DFT results

r2SCAN+U predicts that monoclinic Rb3MnO3 in P21/c (T = 300 K) has a median free path of the heat carriers of 12 nm, a v_median of heat-carrying phonons of 1.7 km/s and a median relaxation time τ of the heat carriers of 6.6 ps.

r2SCAN and HSE06 predicts that Mg2Cr3VS8 in R-3m has a high-frequency dielectric constant of 6.60, a vibrational part of the static dielectric constant of 3.75, a refractive index of 2.57, a linear birefringence of 0.005, a R (below E_g) of 0.193 and an electronic dipole polarizability of 41.3 Å³ per formula unit.